Simulation summary

formula	symmetry	system	theory	result
HfZrGe4Si2O16	C2/m	-2.25% biaxial strain in the (001) plane	GGA-PBE	calculated minimum direct band gap 1.954 eV
NbMoPt6	P-6m2	[0001] axis strained uniaxially by +1%	rev-vdW-DF2	electronic density of states near the Fermi level (within about 0.2 eV) 0.600 states/eV per atom; E_strain 1.597 meV atom⁻¹; axial stress under uniaxial loading (tensile positive) 3.337 GPa
rhombohedral AgBiSe2	R-3m	-	HSE06@PBE	calculated minimum direct band gap 1.283 eV
berlinite (AlPO4)	P3121	using the GaPO4 cell parameters	WC	calculated minimum direct band gap 5.838 eV
Al3SbAs2	Imm2	-	PET-OMat-S (machine-learned potential)	GH 35.53 GPa; VRH Young's modulus 89.08 GPa; VRH Poisson's ratio 0.254; HV (empirical estimate) 5.365 GPa; polycrystalline longitudinal sound velocity 5.316 km/s; transverse wave speed cT in a polycrystalline solid 3.054 km/s
TiO2	P42/nmc	using the HfO2 cell parameters	GGA-PBEsol	average nearest-neighbor distance ⟨dNN⟩ 1.946 Å; ⟨d⟩ from the Ti site to its 4 NNs 1.946 Å
Pb2LaNbO6	Fm-3m	-	LDA	conduction-band effective mass 0.28 mₑ
Ge2Si	I-4m2	ε_biax = -2% in the (110) plane	r²SCAN	atomic volume 21.2 Å^3/atom